Formula; Space group; Functional; Unit-cell edge length a [Å]; c [Å]; experiment
tetragonal europium vanadate; #141; r²SCAN; 7.256; 6.411; a = 7.237, c = 6.367 Å (zircon)